Computed values

According to PBE0@PBE, a 2D form of ordered Sn₀.₅Si₀.₅P (remark: doubtful) has an ionization potential (IP) of 6.25 eV.

According to PBEsol, a 2D form of MoSe₂ has an ionization potential (IP) of 5.36 eV.

According to RPBE, the (110) surface of zinc-blende InAs (space group F-43m) (8.8 Å film) has an ionization potential (IP) of 4.83 eV. Measurements on the (110) surface of InAs (F-43m) find an ionisation energy of 5.31 eV (single crystal, (110) face, 2.5e+15 carriers per cm³, 300 K, photoelectric emission).

At the PBE level, a neutral Hf-on-Ti antisite defect in a sheet of TiHf₂S₆ (simulation box of 36 atoms) shows an ionization potential (IP) of 6.22 eV.